First-principles data

1. Li2BaGeS4 (space group I-42m): HSE06 hybrid DFT theoretical direct gap E_g^dir 3.25 eV; vs experiment: band gap 3.66 eV (tetragonal)